First-principles data

At the r2SCAN+rVV10 level, a freestanding HfO2 membrane with (100) faces and 6 cation layers, derived from the polar oIII polymorph (Pca2_1) (polar axis c, 1×2 cell, bare, doped with 2 N for O and 1 O vacancy per 51 Å² cell, dopants in the outermost cation layer) (remark: not checked against measurements; the doped film is only metastable) shows a solution energy with NH3 consumed and H2O released of 2.992 eV per N and a doping-induced change in the vacuum level difference (dopant-side surface minus opposite surface) of -0.26 eV.

According to one-shot HSE06 on r2SCAN+rVV10 orbitals and geometries, a freestanding Hf0.5Zr0.5O2 membrane with (100) faces and 6 cation layers, derived from the polar oIII polymorph (Pca2_1) (polar axis c, Hf and Zr in alternate planes, 1×2 cell, bare, doped with 2 N for O and 1 O vacancy per 51 Å² cell, dopants in the second cation layer at the face with the lower vacuum level before doping) (remark: not checked against measurements) has a solution energy with NH3 consumed and H2O released of 2.780 eV per N.